Formula  Symmetry  Case  Method  Remark  Result
ZrTeH₂  R3m  -  HSEsol  -  calculated direct band gap 1.072 eV
manganese germanide Mn₃Ge  P6₃/mmc  -  DFT (r2SCAN)  doubtful  lowest optical-branch frequency at the BZ center (negative for an imaginary mode) 114.8 cm⁻¹
lanthanum iridium oxide La₆IrO₁₂  R-3  -  r²SCAN0  -  calculated E_gap 3.20 eV
intermetallic Zr₄NiSn  I422  lattice fixed to that of Zr₄NiGe  HSEsol  -  density of states within about 0.2 eV of the Fermi energy 0.837 states/eV per atom
nickel oxide Ni₃O₈  R-3  -  DFT (r2SCAN)  not the ground state  density of states within about 0.4 eV of the Fermi energy 0.280 states/eV per atom; electron spin polarization in an energy window around EF 90.29 %; largest local spin magnetic moment μ_spin 1.300 μB
Mg3SnO  Pm-3m  -  LAK  -  formation energy from the elements -1.04 eV/atom
InZr₂N MAX phase  -  -  PET-OMat-S (machine-learned potential)  -  lowest optical-branch frequency at the BZ center (negative for an imaginary mode) 58.96 cm⁻¹
InGa4P5  Imm2  -  DFT (PBEsol)  -  lowest optical-branch frequency at the BZ center (negative for an imaginary mode) 65.95 cm⁻¹; average ε∞ 10.85; direction-averaged lattice contribution to the thermal conductivity at room temperature 40.49 W/(m·K); orientation-averaged phonon thermal conductivity at room temperature for isotopically pure material 42.25 W/(m·K); long-wavelength refractive index n∞ averaged over polarisation directions 3.295
ScGaAlN3  Imm2  -1% biaxial strain in the (001) plane  DFT (PBEsol)  -  average volume per atom 9.6 Å³ per atom
LaYGaZn  F-43m  -  HSE12  -  calculated E_gap 0.00 eV
intermetallic RuCuSn  P4/nmm  -  LAK  -  density of states within about 0.2 eV of the Fermi energy 0.591 states/eV per atom
lanthanum gold sulfide LaAuS₃  P2₁/m  -  DFT (PBEsol)  -  conduction-band effective mass 0.50 m0
ordered In₀.₈Ga₀.₂P₀.₈As₀.₂  Imm2  -  hybrid DFT (HSE06)  -  calculated E_gap 1.22 eV
HgPb₃S₂Te₂  P3m1  -  OFR2  -  formation energy from the elements -0.30 eV/atom
Ga₃B₂NSb₄  R3m  -  DFT (r2SCAN)  doubtful: the result may have an error that comes from the set-up or the analysis  mean radius of the first coordination shell around the antimony site 2.361 Å
LuMn2Sb2  P-3m1  -  WC  -  magnetic moment 0.00 μB/atom